{"formula": "IrSn2", "sg": "Fm-3m", "case": "(111) surface", "xc": "RPBE", "remark": "on (111), next to Ir", "RPBE dissociative adsorption energy of H2 (adjacent fragments) [eV]": 0.09}
{"formula": "(111) L12 InPt3 surface", "sg": "Pm-3m", "xc": "RPBE", "remark": "on (111), next to Pt", "RPBE dissociative adsorption energy of H2 (adjacent fragments) [eV]": -0.57}
{"formula": "(010) orthorhombic Sr-Ni-Al compound SrNiAl2 surface", "sg": "Cmcm", "xc": "RPBE", "remark": "on (010), next to Al and Sr", "RPBE dissociative adsorption energy of H2 (adjacent fragments) [eV]": -0.74}
{"formula": "hexagonal Sc3GaN2 (scandium gallium nitride)", "sg": "P6_3/mmc", "case": "(10-10) slab", "xc": "RPBE", "remark": "on (10−10), next to Ga and Sc", "RPBE dissociative adsorption energy of H2 (adjacent fragments) [eV]": -0.86}
{"formula": "tetragonal GaAlN2 (gallium aluminum nitride)", "sg": "I-42d", "case": "(110) slab", "xc": "RPBE", "remark": "on (110), next to Al and N", "RPBE dissociative adsorption energy of H2 (adjacent fragments) [eV]": -1.10}